| crystal | space group | method | density [g/cm³] | energy above competing phases [meV/atom] | states at Fermi level [per eV per atom] |
|---|---|---|---|---|---|
| NdTiTe3 | C2/m | r2SCAN+rVV10 | 6.61 | 19 | 0.24 |